With transition-state theory on r2SCAN+rVV10, we obtain for Ag₁ on 1.5% biaxially strained (tensile) monolayer MoS$_2$ (remark: this method missed its lab check on barriers; only a scale, as the barrier is under 3 kT) a Γ$_{hop}$ per path in the easiest direction at 25 °C of 5.2e+10 s⁻¹, a Γ$_{hop}$ per path in the easiest direction at 100 °C of 9.2e+10 s⁻¹, a Γ$_{hop}$ per path in the easiest direction at 250 °C of 1.8e+11 s⁻¹ and a Γ$_{hop}$ per path in the easiest direction at 400 °C of 2.5e+11 s⁻¹. With RPBE, we obtain for cubic CoAl in Pm$\bar{3}$m, no. 221 (at a constant hydrostatic pressure of 4 GPa) a unit cell dimension a of 2.852 Å. Measurements on CoAl (B2, Pm-3m) at ambient pressure find a = 2.863 Å. Calculations on interstitial O near the amorphous-SiO$_2$-on-amorphous-InGaZnO$_4$ interface (model 2) (depth 1.9 Å in a-SiO$_2$ from interface 2, 1 O bonds at charge +1, 1 In + 1 Si bonds at charge -2, Fermi level at the a-InGaZnO$_4$ valence-band maximum, referenced to O$_2$ molecules) with HSE (remark: one site in one model; includes a wider rearrangement of the stack; the defect moves or rebonds away from this site; not converged with the cell's size; not checked against measurements) yield an E$_f$ (q = -1) of 3.49 eV and an E$_f$ (q = -2) of 4.62 eV. Calculations on a C atom (bonded to H, 2 C and Ru; one of 7 alike) of intact adsorbed Ru(EtCp)2 on bare Ir(111) (coverage 0.98 per nm²) with PBEsol ΔSCF on r2SCAN+rVV10 geometries (remark: not checked against measurements; partly dissociated, with a bond stretched by over 18%; at best metastable, as a reacted form is lower) yield a core-level C 1s binding-energy shift (relative to C bonded to H, 2 C and Ru in gaseous Ru(EtCp)2, a mean over 7 such atoms, after adding the adsorbate-free surface's work function) of 0.42 eV. With RPBE//r2SCAN+rVV10, we obtain for the reaction Hf* + 4 F* + Si(CH3)3(OCH3)(g) → Hf vacancy + HfF3(OCH3)(g) + SiF(CH3)3(g) at a top Hf atom (originally bonded to 6 F) on HfF4(-111) (1.78 nm² cell) (remark: r2SCAN+rVV10 missed its lab check on which materials etch) an overall energy of reaction per atom etched of 0.96 eV. With rev-vdW-DF2, we obtain for the dissociation of Ti(CH$_3$)Cl$_3$* into Ti(CH$_3$)Cl$_2$* and Cl* on the Si-terminated C54 TiSi$_2$(111) surface precovered with 17.6 Ti atoms/nm² (surface cell area 1.36 nm²) (remark: this method missed its lab check on clean surfaces' barriers; the program warned about an electronic state; the clean surface's value is doubtful) a change in apparent activation energy relative to the clean surface, both measured from the gas phase of -5.00 eV. Calculations on aqueous-phase Ti–O bond scission in the TiO$_2$ cluster model Ti(OH)$_3$-OTi(OH)$_3$ by CH3COOH (with 3 extra explicit water molecules and 1 M etchant, route where the new group first attaches to the metal) with LC-ωPBE-D3(BJ)/SMD//B3LYP-D4 (remark: this method missed its lab check; the change with temperature is unreliable; rough, as its top isn't a saddle; B3LYP-D4 and ωB97M-V disagree, so the saddle may be misplaced; the metal has fewer neighbors than in many solids, so may react far more easily than its film; the metal may hold too few waters; ωB97M-V's barriers on metals are below measured ones; forms with a further bridge, which can be much lower, were left out) yield a lg(k/s⁻¹) per bond from Eyring theory at 80 °C and c(etchant) = 1 mol/L of 7.0. Calculations on H adsorbed on Si/Ti-terminated Ti$_5$Si$_3$(0001) (weakest-bound H at 10.4 atoms/nm² (5/cell), most stable site, others still adsorbed) with rev-vdW-DF2 yield a H vib. freq. (fixed host, min. of 3 modes) of 599 cm-1, a median of the three hydrogen vibration frequencies in the rigid-lattice approximation of 759 cm-1 and a H vib. freq. (fixed host, max. of 3 modes) of 1364 cm-1. With transition-state theory on RPBE with r2SCAN+rVV10's prefactor, we obtain for one Mo adatom on strained Au(111) (ε$_{xx}$ = ε$_{yy}$ = +3%) (remark: not checked against measurements; a lower route may have been missed; a lower site may have been missed; the adatom is metastable, as it's lower once it enters or rearranges the surface; functionals disagree on its spin; the prefactor is assumed, and may be tenfold off; only a scale, as the barrier is under 3 kT) a k$_{ex}$ per path, adatom ↔ surface atom (T = 25 °C) of 7.9e+11 s⁻¹, a k$_{ex}$ per path, adatom ↔ surface atom (T = 100 °C) of 9.8e+11 s⁻¹, a k$_{ex}$ per path, adatom ↔ surface atom (T = 250 °C) of 1.3e+12 s⁻¹ and a k$_{ex}$ per path, adatom ↔ surface atom (T = 400 °C) of 1.4e+12 s⁻¹. With B3LYP-D4/C-PCM, we obtain for the cleavage of the Si–O bond by H$_3$PO$_4$ in water for the Si(OH)$_2$F-OSiH$_3$ cluster model of SiO$_2$ (associative attack at 1 molar etchant, with 6 more water molecules included explicitly) (remark: this method missed its lab check) a Gibbs free energy increase at 25 °C between the two points that define the ωB97M-V barrier of 48.4 kJ/mol. With rev-vdW-DF2, we obtain for SiH$_3$CH$_3$* → CH$_3$* + SiH$_3$* on tetragonal MoSi$_2$(112) (Si-terminated) with 6.5 Br/nm² preadsorbed (surface cell area 1.24 nm²) (remark: this method missed its lab check on clean surfaces' barriers; the layer has a lower arrangement that the search missed; the surface itself rearranges; the layer rearranges into a higher form than its reference, and a lower one may exist) a transition-state energy referenced to the vapour-phase reactant of 2.08 eV and a change in apparent activation energy relative to the clean surface, both measured from the gas phase of 1.15 eV. With HSE, we obtain for an N vacancy near the interface of Si3N4 on the polar faces of GaN (1.8 Å into the amorphous Si3N4 from interface 2, the N face, (000-1), of GaN against Si3N4, at a site bonded to 3 Si) (remark: one site in one model) a spin-only total magnetic moment of the supercell, charge state 0 of 1 Bohr magnetons, a d$_{min}$(Si–Si) across the vacancy, q = 0 of 2.44 Å and a max. Hirshfeld spin per atom (Si, q = 0) of 0.36 Bohr magnetons. With DD-r2SCAN, we obtain for As incorporated on the Se sublattice (AsSe) in ZnSe (charge-state-specific ground-state geometry) (remark: the spin is unsure; not checked against measurements) a relaxation volume for q = +1, E$_F$ at the VBM of 18.3 Å3, a V$_{rel}$ (q = +1, E$_F$ = CBM) of 29.5 Å3, a lower bound over defect orientations of the formation energy change per unit tensile biaxial strain in the (001) plane, charge +1, Fermi level at VBM of -104 meV/%, a biaxial strain coefficient of the defect formation energy ((001) plane, tensile positive), highest value over all orientations, charge state +1, Fermi energy at the valence-band edge of 19 meV/%, a strain derivative of the defect formation energy for uniaxial stress along [110] (tensile strain positive), charge state +1, E$_F$ at the VBM, minimum over defect orientations of -54 meV/% and a max. dE_f/dε over orientations (uniaxial stress ∥ [110], tensile ε > 0, q = +1, E$_F$ = E$_{VBM}$) of 44 meV/%. Calculations on a Zn atom (bonded to 4 O at 1.93 to 2.01 Å) in amorphous In-Ga-Zn oxide (In:Ga:Zn = 2:1:3) (defect-free, quenched sample 7) with r²SCAN (remark: such values missed their lab check; a learned potential made the glass) yield a QCC C_Q for Zn-67 of -16.9 MHz and an electric field gradient asymmetry parameter of 0.55. With r2SCAN+rVV10, we obtain for Nb_5 cluster on β-Si$_3$N$_4$(10$\bar{1}$0) with 4.5 NH$_2$ and 4.5 NH groups per nm² (lowest-lying isomer found, unreacted with the support) (remark: this method missed its lab check; rests on an intact structure that is metastable against reacting with the surface) a binding energy per atom relative to isolated adatoms (positive = bound) of 2.41 eV, a per-atom energy with the bulk metal as zero of 2.61 eV, an average energy per atom needed to remove all atoms of the cluster from the surface to vacuum as free atoms of 4.15 eV and an E$_{frag}$ (3 + 2 atoms, fragments adsorbed) of 4.06 eV. With r2SCAN on HSE06 geometries, we obtain for Al on Zn's site next to Cu on Zn's site in wurtzite ZnO in P63mc (charge +1, spin 1/2, about Cs symmetry, nucleus: Zn with 4 O at 1.96 to 1.97 Å, 3.28 Å from the atom with the most spin, mean of 2 alike) a zinc-67 nuclear quadrupole coupling constant (NQCC) of 2.43 MHz and a ∫(ρ↑ − ρ↓) dV over the atom's Voronoi cell of 0.000 electrons.